formula; space group; case; theory; remark; result
Al; Fm-3m; vacancy-assisted diffusion of substitutional Au on Al sites, path: the lowest for long-range travel; r²SCAN; -; activation energy for migration 0.70 eV
m-HfO2; -; substitutional Be on the Hf site; r2SCAN with HSE06 band edges; "the host's gap may be too narrow; the carriers probably lie mostly on the host's atoms"; (2+/+) thermodynamic transition level above the valence band edge 1.00 eV
a shorted capacitor of tetragonal (P4mm) PbZr0.5Ti0.5O3 (001) between TiC(001) electrodes; -; 16 cation planes thick, ending in (Zr,Ti)O2 below and PbO above, ordered alloy, rock-salt TiC strained to fit the film, abrupt single-domain model, polarized away from the top interface; r2SCAN+rVV10; "not checked against measurements; the electrode is strained by up to 7.7%; carriers spilled into the film in r2SCAN+rVV10, so barriers and fields reflect a pinned band edge, not the interface"; film-center-to-bulk ratio of out-of-plane polarization 85 %
clean MgO(100) surface; -; "surface Mg atom (bonded to 5 O, and to N of the adsorbate; 0.2 Å above the adsorbate-free surface's top heavy atom; one of 3 alike) beside intact adsorbed Sn(NMe2)4, coverage 0.71 per nm²"; r2SCAN on r2SCAN+rVV10 geometries; -; "Bader charge on Mg in the ground state 1.68 e; Q_Bader of Mg (final state, incl. core-hole charge) 2.26 e"
bare tetragonal SrTiO3(001), SrO-ended; -; ordered monolayer of the thiol C10H5F17S (R-SH → RS* + H*, R = 1H,1H,2H,2H-perfluorodecyl, H* on a surface anion), 2.2 molecules per nm², 2 per cell; optB88-vdW on rev-vdW-DF2 geometries; not checked against measurements; average reaction energy per adsorbate (uncoated surface and gas as reference, negative = favourable) -2.68 eV
Mo(C6H6)2* on CO-precovered Mo(110), 9.1 CO nm⁻²; -; 1.75 nm² cell; r2SCAN+rVV10//rev-vdW-DF2; "the same calculation in rev-vdW-DF2 missed its lab check on clean surfaces; the program warned about an electronic state"; "adsorption energy, with more negative values meaning stronger binding -2.61 eV; change in adsorption energy relative to the clean surface (positive = weaker binding) -0.36 eV"
reaction MoH2(Cp)* → MoH(Cp)* + H* on Mo/Si-terminated tetragonal MoSi2(110); -; -; RPBE//rev-vdW-DF2; -; transition-state energy relative to the adsorbed reactant 0.36 eV
reaction W(CH3C(CH2)(CH3)N)((CH3)3CN)(N(CH3)2)2* → W((CH3)3CN)(N(CH3)2)2* + CH3C(CH2)(CH3)N* on W(110); -; -; harmonic transition-state theory on RPBE//rev-vdW-DF2; "the barrier may be far too high, as the top wasn't joined to the reactant; no saddle, as the path falls straight to the products"; "log10 k_fwd (s⁻¹) at 200 °C 4.7; log10 k_fwd (s⁻¹) at 300 °C 6.2; log10 k_fwd (s⁻¹) at 400 °C 7.2; log10 of the reverse rate coefficient in s⁻¹ per surface site at 300 °C, for unit coverages of the reacting species -9.0"
theta-Al2O3; C2/m; complex formed by an interstitial H atom and substitutional Hf on the Al site, charge -1, spin 1/2, on the Al site with 6 O at a mean 1.93 Å, about Cs symmetry, nucleus: O with 3 Al at 1.77 to 1.82 Å, 3.48 Å from the atom with the most spin; HSE06; -; integrated p spin density inside the atomic PAW sphere 0.035 electrons
β-Si3N4(0001) with 6.0 NH2 and 6.0 NH per nm²; -; band of the Si-N stretch of NH2 bonded to Si (3 modes per cell) at the reacting site before the step N-H* + RuCp2 → N-Ru(C5H5)* + CpH, 1.5 nm² cell; rev-vdW-DF2; not checked against measurements; IR intensity per cell with the field normal to the surface 62 km/mol
Pd on Ru's site in amorphous Ru70Ta30; -; mean over sites; RPBE on r2SCAN geometries; "not checked against measurements; a learned potential made the glass"; E_f of the substitutional defect relative to bulk Pd and bulk Ru 0.16 eV
the reaction HfCp2Cl2* + SiH3* → HfCp2Cl* + SiH3Cl* on Si-terminated HfSi(210) (axes b < c < a); -; -; rev-vdW-DF2; "this method missed its lab check; only an estimate, as no saddle converged"; E_a relative to separately adsorbed reactants 1.17 eV
CH3C(CH2)CH3 adsorbed on Al/Ru-terminated RuAl(110); -; -; r2SCAN+rVV10//rev-vdW-DF2; "the same calculation in rev-vdW-DF2 missed its lab check; the slab's lower magnetic state isn't used"; "adsorption energy, with more negative values meaning stronger binding -1.46 eV; ΔE_form (ref. CH4(g) and H2(g)) 2.24 eV"
a single Zn adatom on bare TiC(100); -; -; transition-state theory on rev-vdW-DF2; "the same calculation in r2SCAN+rVV10 missed its lab check on barriers; the prefactor is assumed, and may be tenfold off; only a scale, as the barrier is under 3 kT"; "Γ_hop per path in the easiest direction at 100 °C 4.9e+11 s⁻¹; Γ_hop per path in the easiest direction at 250 °C 1.5e+12 s⁻¹; Γ_hop per path in the easiest direction at 400 °C 3e+12 s⁻¹"
ordered Hf0.5Zr0.5O2; Pc; complex formed by substitutional Y on the Hf site and substitutional Al on the Zr site, polar orthorhombic phase, Hf and Zr in alternate (001) planes, charge -1, spin 1/2, about C1 symmetry, nucleus: O with 1 Al at 2.00 Å, 1 Zr at 2.06 Å and 1 Hf at 2.17 Å, 2.47 Å from the atom with the most spin; PBEsol on HSE06 geometries; this charge is never the stable one; "¹⁷O isotropic hyperfine coupling constant -18.1 MHz; A_dip(¹⁷O) (A∥ = A_iso + 2A_dip) -24.7 MHz; ¹⁷O quadrupolar coupling constant C_Q -1.91 MHz; spin-up minus spin-down electron count in the atom's Voronoi cell 0.158 electrons"
anatase TiO2; -; substitutional Ge on the Ti site; r²SCAN; this charge state isn't settled; Q_Bader(Ge), q = +2 2.60 e
extra O atom at an interstitial site near the amorphous ZrO2/amorphous Al2O3 interface; -; 3.2 Å into the amorphous ZrO2 from interface 2, bonded to 2 O at charge +2, bonded to 3 Zr at charge -2; r²SCAN; "one site in one model; a metastable level in HSE06; the defect moves or rebonds away from this site; its depth differs with its charge; the same calculation in HSE06 missed its lab check"; thermodynamic transition level ε(0/-1) relative to the valence band maximum of amorphous ZrO2 1.08 eV
wurtzite BeO; P63mc; substitutional Sr on the Be site; DD-RSH-CAM; -; "nearest-neighbour Sr–O distance, charge state +2 2.13 angstrom; displacement of Sr from the lattice site in charge state +2 0.12 angstrom; nearest-neighbour Sr–O distance, charge state +1 2.12 angstrom; displacement of Sr from the lattice site in charge state +1 0.09 angstrom; nearest-neighbour Sr–O distance, charge state 0 2.14 angstrom; displacement of Sr from the lattice site in charge state 0 0.04 angstrom"
bare Au(111); -; "band of the Au-Si stretch of Si bonded to Au and three C (mixed with the skeletal bend at Si bonded to Au and three C; one mode per cell) at the reacting site after the step SiMe3(NMe2) → SiMe3* + NMe2*, 1.2 nm² cell"; PBEsol; "such values missed their lab check in r2SCAN+rVV10; the real surface's full reconstruction is left out; the product may have lower forms"; harmonic frequency 292 cm^-1
shorted FeCAP made of (001)-oriented Pca21 ZrO2 and (111)-oriented, titanium-terminated TiN electrodes; -; 8 cation planes thick, rock-salt TiN strained to fit the film, abrupt single-domain model, polarization counted from cubic fluorite, with 1 O added for each outermost cation at its top interface, polarized toward the top interface, planes counted from the interface that the polarization points away from; r2SCAN+rVV10; not checked against measurements; "mean Bader charge per cation in cation plane 1 2.24 e; mean Bader charge per cation in cation plane 2 2.67 e; mean Bader charge per cation in cation plane 3 2.68 e; mean Bader charge per cation in cation plane 4 2.68 e; mean Bader charge per cation in cation plane 5 2.68 e; mean Bader charge per cation in cation plane 6 2.68 e"
the gas-phase protolysis Ru(CH3)Cp(CO)2 + HI → Ru(CH3)I(CO)2 + CpH; -; -; transition-state theory with Eckart tunneling on PW6B95-D3(BJ)//ωB97X-D3(BJ); the same calculation in ωB97M-V missed its lab check on rates; "log10 k at 100 °C (high-pressure limit, k in cm³ molecule⁻¹ s⁻¹) -28.9; log10 k at 200 °C (high-pressure limit, k in cm³ molecule⁻¹ s⁻¹) -25.7; log10 k at 300 °C (high-pressure limit, k in cm³ molecule⁻¹ s⁻¹) -23.6; log10 k at 400 °C (high-pressure limit, k in cm³ molecule⁻¹ s⁻¹) -22.1"
In2O3 (amorphous); -; hydroxyl's O at interstitial H (charge +1); LAK ΔSCF on r2SCAN geometries; "a learned potential made the glass; without the cell's charged background, about 0.2 eV higher per unit of positive charge; some sites aren't minima in HSE06; some sites include a lasting rearrangement of the glass"; "O 1s XPS binding-energy shift from the element's mean in the defect-free film (29-site average) 1.78 eV; O 1s BE shift vs. the defect-free film's O mean (lowest of 29 sites) 1.06 eV; maximum ΔE_B(O 1s) over 29 sites, referenced to the mean for O in the defect-free film 2.54 eV; O 1s BE shift vs. the defect-free film's O mean (average of the 6 sites with 2 In as bonded neighbors) 1.51 eV; O 1s BE shift vs. the defect-free film's O mean (average of the 22 sites with 3 In as bonded neighbors) 1.85 eV"
Ti3AlC–monoclinic HfO2–Ti3AlC junction with all three layers (001)-oriented; -; "Al atom (bonded to 1 O at 1.92 Å, 1 C at 2.05 Å and 4 Ti at 2.76 to 3.00 Å; bonded to the added C; in the electrode's outer plane) at interstitial C (0.5 Å outside the electrode's outer plane) in a stack"; PBEsol ΔSCF on r2SCAN geometries; "atoms' shifts narrowly missed their lab check; one small model of the interface; the stack's own moments are left out"; Fermi-level-referenced Al 2p binding energy (calibrated with one measured line) 73.27 eV
zinc blende BN; -; substitutional Cr on the B site, charge 0, spin 3/2, about C2v symmetry, nucleus: Cr with 4 N at 1.81 to 1.82 Å, part of the defect and with the most spin; PBEsol on HSE06 geometries; "transition-metal guests' couplings missed their lab check; the orbital term is left out, and may be large"; "isotropic ⁵³Cr hyperfine coupling constant 15.1 MHz; ⁵³Cr dipolar hyperfine coupling A_dip (A∥ = A_iso + 2A_dip) 4.55 MHz"
Y in place of Hf paired with a vacancy of O at the 180° domain wall on (100) in polar orthorhombic (Pca21) HfO2; -; with the tetragonal pattern reversed and the polar layers in register, charge +1, defect at (0, 0, 0) and (-0.25, -0.25, -0.25) of the non-polar parent's cell, 3-fold O site, one defect per 51 Å² of wall, wall moving with oxygen crossing the cation plane; r2SCAN on r2SCAN+rVV10 geometries; not checked against measurements; energy barrier for moving the defect-free domain wall over the same wall area 0.090 eV
conversion of adsorbed CHC(O)CCHO and adsorbed oxygen into adsorbed CC(O)CCHO and adsorbed OH on Ir(100); -; -; rev-vdW-DF2; -; "carbon-hydrogen distance in the activated complex (bond being broken) 1.40 angstrom; H–O distance in the transition state, forming bond 1.25 angstrom; absolute value of the transition-state imaginary frequency, frozen slab 1543 cm^-1; Q_ads^TS (Bader, net) -1.50 e; ZPE difference between transition state and initial state -0.15 eV"
a-InGaO (In:Ga = 2:1); -; In atom (bonded to 6 O at 2.11 to 2.34 Å), defect-free, quenched sample 6; r²SCAN; "such values missed their lab check, which had only other elements; a learned potential made the glass"; "C_Q(¹¹⁵In) 123 MHz; electric field gradient asymmetry parameter 0.15"
dimerized Si(100)-(2×1) with one terminal Si-F bond per dimer atom; -; "etch step (*Si)2SiF2 + Cl2(g) → (*Si)SiClF2 + *SiCl (Cl2 breaking the Si-Si back bond; once the site has reacted with 1 F2), 1.18 nm² cell"; r2SCAN+rVV10; "this method missed its lab check on barriers; a lower path may exist; for an etchant aimed at that atom, though a free one may go elsewhere"; "E_a (from the adsorbed state) 0.57 eV; relative TS energy (separated reactants = 0) 0.33 eV; overall forward barrier (maximum energy rise between any two states in reaction order) 0.57 eV"
gaseous Fe(C4H6)(CO); -; name: (butadiene)(carbonyl)iron; CCSD(T)//ωB97X-D3(BJ); not checked against measurements; "ionization energy without geometry relaxation 7.19 eV; AIE 6.76 eV; EA_vert 0.48 eV"
reaction Si3H8* → SiH3SiH2* + SiH3* on Si-terminated MnP-type RhSi(011) (axes b < a < c) precovered with 4.4 PF3 per nm²; -; 1.58 nm² cell; optB88-vdW//rev-vdW-DF2; "not checked against measurements; it may split as it lands; an adsorbed state may be short-lived"; reaction energy E_rxn, non-interacting separate adsorbates -0.24 eV
SiH3N(CH3)2(ads) on CoSi2(110) with Co/Si termination; -; -; r2SCAN+rVV10//rev-vdW-DF2; "the same calculation in rev-vdW-DF2 missed its lab check; an adsorbed state has a lower form, perhaps behind a barrier"; "adsorption energy, with more negative values meaning stronger binding -1.09 eV; formation energy (gas-phase reference states: CH4, NH3, SiH4, H2) 0.76 eV"
GeH2(GeH3)-GeH3 + F⁻ reaction in water (Ge-Ge cleavage, Ge cluster model); -; 4 further explicit waters, etchant at 1 mol/L, direct path with no adduct; ωB97M-V/SMD//B3LYP-D4; "this method missed its lab check; no saddle was found, so a constrained structure stands in for it"; "Gibbs energy at 25 °C of transition state 1 (Ge–F formation with Ge–Ge scission) with respect to the infinitely separated reactants 136.7 kJ mol⁻¹; G_rel(TS2) at 25 °C (Ge–O bond making, isolated reactants = 0) 135.2 kJ mol⁻¹"